Crystal, Space group, Case, experiment, Theory, Result
InGaPAs, R3m, -0.75% [0001] uniaxial strain, -, PBEsol, lowest zone-center optical phonon frequency (negative if imaginary) 53.42 1/cm
CoPt2NiAl4, Amm2, -, -, PBEsol, lowest zone-center optical phonon frequency (negative if imaginary) 48.18 1/cm
tetragonal lead titanate, -, -, electronic permittivity = 6.25, PBE, lowest zone-center optical phonon frequency (negative if imaginary) 94.90 1/cm; direction-averaged optical dielectric constant 6.148
PdNiSi, F-43m, -, -, PBEsol, lowest zone-center optical phonon frequency (negative if imaginary) 211.2 1/cm
AgIrCo2, P4/mmm, -, -, PET-OMat-S (machine-learned potential), lowest zone-center optical phonon frequency (negative if imaginary) 89.73 1/cm
hexagonal-diamond Ge, P63/mmc, +1.2% biaxial strain in the (0001) plane, -, GFN1-xTB (tight binding), lowest zone-center optical phonon frequency (negative if imaginary) 50.19 1/cm
GaAlAsSb, P3m1, at 1 GPa, -, PBEsol, lowest zone-center optical phonon frequency (negative if imaginary) 44.53 1/cm
indium monotelluride (InTe), -, two-dimensional crystal, -, LDA, lowest zone-center optical phonon frequency (negative if imaginary) 31.47 1/cm
CdSnSi2O6, C2/c, -, -, PBEsol, lowest zone-center optical phonon frequency (negative if imaginary) 61.29 1/cm
LiCoOSe, R3m, at a pressure of 3 GPa, -, PBEsol, lowest zone-center optical phonon frequency (negative if imaginary) 193.2 1/cm
Ge3Si5, Amm2, -, -, PBEsol, lowest zone-center optical phonon frequency (negative if imaginary) 76.29 1/cm
tin disulfide (SnS2), -, two-dimensional crystal, -, r2SCAN, lowest zone-center optical phonon frequency (negative if imaginary) 198.6 1/cm
Mo4GaSe4S4, Cm, -, -, PET-OMat-S (machine-learned potential), lowest zone-center optical phonon frequency (negative if imaginary) 86.83 1/cm
SbBN2, P3m1, -, -, SevenNet-l3i5 (machine-learned potential), lowest zone-center optical phonon frequency (negative if imaginary) 170.4 1/cm
3C-SiC, F-43m, -0.5% biaxial strain in the (001) plane, "unstrained SiC (cubic, F-43m): refractive index = 2.65 (at 589 nm); unstrained SiC (phase not stated): size of the birefringence = 0.043 (visible); unstrained SiC (zincblende, F-43m): electronic permittivity = 6.48", PBE, lowest zone-center optical phonon frequency (negative if imaginary) 780.3 1/cm; direction-averaged optical dielectric constant 6.985; mean long-wavelength refractive index 2.643; birefringence n_∥ − n_⊥ relative to the optic axis 0.008
HgSnCO, R3m, -, -, PBE+D3, lowest zone-center optical phonon frequency (negative if imaginary) 36.16 1/cm